At the LDA level, a (010)-oriented Ta<sub>3</sub>O<sub>7</sub>F surface in #65 (thickness t = 16.0 Å) (remark: doubtful: it includes the strain energy of another functional's geometry) shows a surface energy of 1.56 J/m2.
At the LDA level, the (010) facet of Cd₃SSeTe in Cc (thickness t = 7.5 Å) (remark: doubtful: it includes the strain energy of another functional's geometry) shows a surface energy of 0.35 J/m2.
At the WC level, the (001) face of indium monoarsenide (InAs) in #136 (thickness t = 6.5 Å) (remark: doubtful: it includes the strain energy of another functional's geometry) shows a surface energy of 0.53 J/m2. In experiments on InAs (F-43m), the surface energy is 0.43 J/m² (single crystal, (110) face, indentation).
At the MACE-MPA-0 (machine-learned potential) level, a (100)-oriented MnGa<sub>3</sub> surface in #136 (thickness t = 9.2 Å) shows a surface energy of 1.25 J/m2.